[HSE] MgHfNi2Bi2 (space group I-42d, tetragonal): calculated min. direct gap = 0.28 eV, calculated SOC-corrected band gap = 0.24 eV, calculated smallest same-k valence-to-conduction gap with SOC = 0.29 eV